DFT results

When Sc4AlN5 (C2/m, no. 12) is calculated with r²SCAN+D3(BJ)-ATM, the V/N is 10.7 Å³ per atom.
When CsPbCl2Br perovskite (P4/mmm, no. 123) (-2% uniaxial strain along [100]) is calculated with revPBE, the direction-averaged hole mass mh (harmonic mean) is 0.175 m_e.
We ran HSE06@PBE on BaHgO2 (R-3m, no. 166) (+0.8% uniaxial strain along [1-100]) and found that its computed direct band gap is 4.190 eV.
When InVTe3 (P3m1, no. 156) (-1% biaxial strain in the (0001) plane) is calculated with PBE+D3(BJ), the net magnetic moment μ is 0.40 μ_B/atom.